| Compound | Symmetry | Theory | Result |
|---|---|---|---|
| Ba3InTc2O9 | P63/mmc | r²SCAN | net magnetic moment μ 0.0 μB per atom |
| YPTe | Pnma, No. 62 | r²SCAN | ΔH_f -1.3 eV/atom |
| C8H12FNO4S | P-1, No. 2 | r2SCAN+rVV10 | splitting of the top two valence bands 0.10 eV |
| SrCrNiAs2 | I-4m2 | r²SCAN | real part of the dielectric constant at a wavelength of 633 nm 6.8; imaginary part of the dielectric function at 633 nm 11 |